Tm<sub>10</sub>S<sub>19</sub> [P4<sub>2</sub>/n]; HSE06 (remark: 4f levels left out); calculated E<sub>g</sub>^dir: 1.22 eV; calculated electronic band gap E<sub>g</sub> with SOC included: 1.17 eV
NaGaP [C2/m]; PBEsol; calculated E<sub>g</sub>^dir: 0.72 eV
Cu<sub>2</sub>ZnSiSe<sub>3</sub>S [Cm]; HSE06; calculated E<sub>g</sub>^dir: 1.82 eV
Ga<sub>5</sub>GeSb<sub>3</sub>Te [P1]; HSE06; calculated E<sub>g</sub>^dir: 0.94 eV; calculated electronic band gap E<sub>g</sub> with SOC included: 0.72 eV
ordered Mg<sub>0.75</sub>Cd<sub>0.25</sub>S [P-43m]; HSE06; calculated E<sub>g</sub>^dir: 3.77 eV
Mg<sub>2</sub>V<sub>2</sub>O<sub>7</sub> [C2/c]; HSE06; calculated E<sub>g</sub>^dir: 4.85 eV
Mg<sub>3</sub>WN<sub>4</sub> [Pmn2<sub>1</sub>]; HSE06; calculated E<sub>g</sub>^dir: 4.98 eV
Pb<sub>15</sub>WS<sub>48</sub> [P1]; HSE06; calculated E<sub>g</sub>^dir: 1.12 eV
KNaS2O7 [P-1]; r2SCAN; calculated E<sub>g</sub>^dir: 6.34 eV
β-OsP<sub>4</sub>; HSE06; calculated E<sub>g</sub>^dir: 2.26 eV; calculated electronic band gap E<sub>g</sub> with SOC included: 2.00 eV; ρ: 6.75 g/cm3 [experimental value: band gap = 0.6 eV (h, triclinic, powder, 450 to 500 K, thermal gap, twice the resistivity activation energy, resistivity vs temperature), density = 6.73 g/cm³ (h (triclinic), 298 K, X-ray density)]
GeVO<sub>4</sub> [Cmmm]; r²SCAN+U; calculated E<sub>g</sub>^dir: 1.38 eV
SrCa2Sb2 [P-3m1]; HSEsol; calculated E<sub>g</sub>^dir: 2.37 eV; ρ: 3.86 g/cm3; formation energy ΔE<sub>cp</sub> relative to the most competing phases: -11 meV atom⁻¹
Ba<sub>5</sub>Ga<sub>6</sub>O<sub>14</sub> [Cmc2<sub>1</sub>]; HSE06; calculated E<sub>g</sub>^dir: 4.64 eV; calculated electronic band gap E<sub>g</sub> with SOC included: 4.55 eV
Gd<sub>3</sub>Si<sub>2</sub>O<sub>8</sub>Br [Pnma]; HSE06; calculated E<sub>g</sub>^dir: 5.67 eV
Sb<sub>2</sub>AsS<sub>2</sub> [C2/m]; HSE06; calculated E<sub>g</sub>^dir: 0.88 eV
ordered Mg<sub>0.4</sub>Cd<sub>0.2</sub>Zn<sub>0.4</sub>S [I-4m2]; HSE06; calculated E<sub>g</sub>^dir: 3.38 eV